First-principles data

PBEsol predicts that MgTa2O6 [P42/mnm] (+1.6% uniaxial strain along [110], other dimensions held) has an energy relative to the unstrained cell of 3.440 meV/atom and a uniaxial stress, positive in tension of 5.929 GPa. OFR2 predicts that CsRb2ReO4 [I-4, No. 82] ((001) in-plane biaxial strain of +1.6%) has an energy relative to the unstrained cell of 1.950 meV/atom and a mean in-plane stress, positive in tension of 0.948 GPa. MACE-MPA-0 (machine-learned potential) predicts that Cs2ZnF5 [P4/mmm, No. 123] ((001) in-plane biaxial strain of -2%) has an energy relative to the unstrained cell of 1.727 meV/atom and a mean in-plane stress, positive in tension of -0.526 GPa. PET-OMat-S (machine-learned potential) gives GeSi8C [R3m, No. 160] ((10-10) in-plane biaxial strain of +1%) an energy relative to the unstrained cell of 2.167 meV/atom and a mean in-plane stress, positive in tension of 1.890 GPa. r2SCAN+D3(BJ) predicts that InSbS3 [C2/m] (+1% biaxial strain in the (100) plane) has an energy relative to the unstrained cell of 1.632 meV/atom and a mean in-plane stress, positive in tension of 1.061 GPa. HSE06 gives Ga3AlP2Sb2 [P3m1, No. 156] (+2% strain along [11-20], no Poisson relaxation) an energy relative to the unstrained cell of 3.511 meV/atom and a uniaxial stress, positive in tension of 2.263 GPa. PET-MAD-S 1.6 (machine-learned potential) gives PbSnSSe [R-3m, No. 166] ((0001) in-plane biaxial strain of -3%) an energy relative to the unstrained cell of 9.989 meV/atom and a mean in-plane stress, positive in tension of -1.974 GPa. r2SCAN-L predicts that InAl3P2As2 [R3m, No. 160] ((0001) in-plane biaxial strain of +2%) has an energy relative to the unstrained cell of 8.554 meV/atom and a mean in-plane stress, positive in tension of 3.086 GPa. r2SCAN predicts that AgCuAl2O4 [P-6m2] (-3.6% biaxial strain in the (0001) plane) has an energy relative to the unstrained cell of 35.76 meV/atom and a mean in-plane stress, positive in tension of -16.44 GPa. PBEsol gives ScGa2AlN4 [Cmmm] (+3% biaxial strain in the (010) plane) an energy relative to the unstrained cell of 17.11 meV/atom and a mean in-plane stress, positive in tension of 9.213 GPa. HISS+SOC gives Zr8AgAuIn2 [C2/m, No. 12] ((001) in-plane biaxial strain of +2%) (remark: doubtful) an energy relative to the unstrained cell of -1.070 meV/atom. Stillinger-Weber (force field) gives Cd2Hg4STe5 [P3m1] (+1% uniaxial strain along [1-100]) an energy relative to the unstrained cell of 0.488 meV/atom and a uniaxial stress, positive in tension of 0.490 GPa. r2SCAN+D3(BJ)-ATM gives ZrS2Br2 [C2/m, No. 12] (under biaxial strain of +2% in the (001) plane, other dimensions fixed) an energy relative to the unstrained cell of 5.675 meV/atom and a mean in-plane stress, positive in tension of 1.642 GPa. r2SCAN predicts that half-Heusler HfPdSn (under biaxial strain of +2.4% in the (111) plane, other dimensions fixed) has an energy relative to the unstrained cell of 22.74 meV/atom and a mean in-plane stress, positive in tension of 6.872 GPa. BEEF-vdW gives Si2CSn [Fmm2, No. 42] (under biaxial strain of +3% in the (010) plane, other dimensions fixed) an energy relative to the unstrained cell of 21.94 meV/atom and a mean in-plane stress, positive in tension of 5.754 GPa. r2SCAN+D3(BJ) gives Sr3Ga3Ge2SbO14 [P321] (-1.5% biaxial strain in the (0001) plane) an energy relative to the unstrained cell of 3.389 meV/atom and a mean in-plane stress, positive in tension of -2.760 GPa.